Calculated properties

- lithium thallium tin bromide (Li6TlSn8Br24) (No. 5): HSEsol volume 32 Å³ per atom
- RbMoS2 (P21/m): HSE06 computed least direct gap 1.44 eV, computed band gap with spin-orbit coupling 1.40 eV
- Sr3Cd2As2Se2 (No. 166): G0W0 with spin-orbit coupling computed band gap 1.6 eV
- Ag-Cd-Al compound Ag4CdAl3 (No. 156): PBEsol volume 17 Å³ per atom
- barium vanadium selenide (Ba3VSe5) (No. 62): r²SCAN+rVV10 density 5.17 g/cm³, energy above competing phases -4 meV/atom, cohesive energy 4.69 eV/atom
- gadolinium bismuth indium sulfide (GdBi7In8S24) (No. 8): HSEsol net moment 0.2 μB per atom
- Li-Cu-Al compound LiCuAl (No. 156): r²SCAN volume 13 Å³ per atom
- CsCuAl2Te4 (Ima2), Ni on Cu's site: r²SCAN+rVV10, against HSE06's band edges defect's donor level, below the conduction-band bottom 2.15 eV, defect's acceptor level, above the valence-band top 1.46 eV, defect's deepest level, from the nearer band edge 1.10 eV, peak energy of the acceptor's emission 1.21 eV, defect's classical barrier to capture 1.49 eV
- titanium disilicide (110) (No. 139): r²SCAN (remark: on (110), next to Si and Ti) energy of H2's fragments side by side in r2SCAN -0.49 eV
- CdBeTe2 (I-42d): HSE06 computed least direct gap 2.73 eV
- rubidium mercury fluoride (Rb3Hg2F7) (No. 63), H_{i} center: the study of a defect in HSE06 (with r²SCAN+rVV10's lattice and size correction) formation energy of interstitial H⁺ at the valence-band top, from H2 gas, by HSE06 -2.08 eV
- lithium metasilicate (No. 36): r²SCAN shear modulus 55 GPa, Young's modulus 135 GPa
- niobium iron silicide (NbFeSi2) (No. 55), (121) facet: r²SCAN surface energy 2.1 J/m²
- B6AsP5 (110) (No. 5): r²SCAN (remark: may be polar) surface energy 2.0 J/m²
- Ca2Ag2Bi2Ge2(OH)2S7 (No. 11): r²SCAN+rVV10 net moment 0.0 μB per atom
- Na3Li4SrAg2Mg2Te8 (22-1) (No. 5): r²SCAN surface energy 0.3 J/m²
- cesium silver tantalum telluride (Cs2AgTaTe4) (No. 70): r²SCAN+rVV10 shear modulus 5 GPa, Young's modulus 14 GPa
- zinc tungsten oxide (Zn3W3O8) (No. 198): r²SCAN shear modulus 79 GPa, Young's modulus 210 GPa
- Li2Ta5Ru3Ir3Al2Sn3 (No. 44): r²SCAN density 12.33 g/cm³, energy above competing phases 86 meV/atom, cohesive energy 6.15 eV/atom
- hafnium titanium tin nitride (Hf5Ti2Sn2N6) (No. 187): r²SCAN density 10.87 g/cm³, energy above competing phases 58 meV/atom, cohesive energy 6.63 eV/atom, states at Fermi level 0.33 per eV per atom
- NaSn6Ge24MoTe32 (Cm), (001) surface: r²SCAN+rVV10 surface energy 0.4 J/m²
- Zr-Au compound ZrAu (No. 99): r²SCAN bulk modulus 136 GPa
- magnesium zinc oxide (MgZn2O3) (No. 186), (20-21) facet: r²SCAN (remark: may be polar) surface energy 1.4 J/m²
- Hg-Zn compound HgZn3 (No. 194): r²SCAN+rVV10 net moment 0.0 μB per atom